DFT results

Compound	Case	Theory	Remark	Result
bare W(110)	reaction Mo(CO)6 → Mo(CO)5* + CO* at a full inhibitor layer of 1-octanethiol (bound by OctSH → C8H17S* + ½ H2; 6.1 per nm²), 1.48 nm² cell, gas at 10 Pa	transition-state theory on r²SCAN+rVV10	not checked against measurements; from a constrained structure, not a true saddle; the final products' energy is unknown; the inhibitors move aside, over an unknown barrier; the top may be a constrained point on the way into the layer; with estimated vibrations	log₁₀ of the net reaction rate per surface site (s⁻¹) at 150 °C, side reactions ignored -56.3; log₁₀ of the net reaction rate per surface site (s⁻¹) at 250 °C, side reactions ignored -46.1; log₁₀ of the net reaction rate per surface site (s⁻¹) at 350 °C, side reactions ignored -39.0
a-HfO2 (6.7 OH/nm²)	reaction O-H* + HfCpCl3 → O-HfCl3* + CpH (HfCpCl3 = trichloro(cyclopentadienyl)hafnium) at a full inhibitor layer of aniline (bound by aniline + OH* → C6H6N* + H2O; 4.2 per nm²), less one molecule per cell,, 1.19 nm² slab cell, gas phase at 10 Pa	transition-state theory on HSE06-D3(BJ)//r²SCAN+rVV10	not checked against measurements; one patch of a glass that a learned potential made; with estimated vibrations	log₁₀ of the net reaction rate per surface site (s⁻¹) at 150 °C, side reactions ignored -8.4; log₁₀ of the net reaction rate per surface site (s⁻¹) at 250 °C, side reactions ignored -7.2; log₁₀ of the net reaction rate per surface site (s⁻¹) at 350 °C, side reactions ignored -6.3
Ru(0001) with O adatoms occupying 25% of the hcp hollow sites in a (2×2) array	reaction HfCl4 → HfCl3* + Cl* at a full inhibitor layer of butanethiol (bound by BuSH → C4H9S* + ½ H2; 5.7 per nm²), 1.76 nm² slab cell, gas phase at 10 Pa	transition-state theory on r²SCAN+rVV10	not checked against measurements; the inhibitors move aside, over an unknown barrier; the product can fall back, so it assumes a further step that takes 1 s; the top may be a constrained point on the way into the layer; with estimated vibrations	log₁₀ of the net reaction rate per surface site (s⁻¹) at 150 °C, side reactions ignored -26.2; log₁₀ of the net reaction rate per surface site (s⁻¹) at 250 °C, side reactions ignored -23.7; log₁₀ of the net reaction rate per surface site (s⁻¹) at 350 °C, side reactions ignored -22.0
a-SiO2 (4.1 OH/nm²)	reaction O-[C3H9Si]* + Cu(hfac)2 → O-Cu(hfac)* + [C3H9Si]hfac (Cu(hfac)2 = bis(hexafluoroacetylacetonato)copper) at a full inhibitor layer of (dimethylamino)trimethylsilane (bound by SiMe3(NMe2) + H* → SiC3H9* + C2H7N; 2.8 per nm²), less one molecule per cell,, 1.45 nm² slab cell, gas phase at 10 Pa	transition-state theory on HSE06-D3(BJ)//r²SCAN+rVV10	not checked against measurements; from a constrained structure, not a true saddle; one patch of a glass that a learned potential made; the slab has a lower form; with estimated vibrations	log₁₀ of the net reaction rate per surface site (s⁻¹) at 150 °C, side reactions ignored -21.4; log₁₀ of the net reaction rate per surface site (s⁻¹) at 250 °C, side reactions ignored -17.8; log₁₀ of the net reaction rate per surface site (s⁻¹) at 350 °C, side reactions ignored -15.3
clean Cu(111) surface	reaction TiBr4 → TiBr3* + Br* at a full inhibitor layer of butanethiol (bound by BuSH → C4H9S* + ½ H2; 6.1 per nm²), 1.48 nm² slab cell, gas phase at 10 Pa	transition-state theory on r²SCAN+rVV10	not checked against measurements; a product has no bond to the surface, and might desorb; an inhibitor lifts off the surface, over an unknown barrier; from a constrained structure, not a true saddle; includes a rearrangement of the surface; the inhibitors move aside, over an unknown barrier; the top may be a constrained point on the way into the layer; with estimated vibrations	log₁₀ of the net reaction rate per surface site (s⁻¹) at 250 °C, side reactions ignored -15.3; log₁₀ of the net reaction rate per surface site (s⁻¹) at 400 °C, side reactions ignored -12.1; log₁₀ of the net reaction rate per surface site (s⁻¹) at 550 °C, side reactions ignored -10.2
bare (100) face of TiN	reaction RuO4 → RuO3* + O* at a full inhibitor layer of diethyl sulfide (bound by Et2S → C2H5S* + C2H5*; 2.2 per nm²), 1.78 nm² slab cell, gas phase at 10 Pa	transition-state theory on r²SCAN+rVV10	not checked against measurements; an unconfirmed saddle; its electronic state is in doubt; other bonds change too; with estimated vibrations	log₁₀ of the net reaction rate per surface site (s⁻¹) at 150 °C, side reactions ignored 4.3; log₁₀ of the net reaction rate per surface site (s⁻¹) at 250 °C, side reactions ignored 4.2; log₁₀ of the net reaction rate per surface site (s⁻¹) at 350 °C, side reactions ignored 4.2